First-principles data

Hf3TaFe8 (P3m1), dilute Cu solute | r2SCAN | copper heat of solution 0.52 eV | copper solution energy E_sol at saturation 0.55 eV | lattice volume change per dissolved copper atom -0.7 Å^3 | change in heat of solution ΔH_sol on going from the elemental reference to saturation 0.03 eV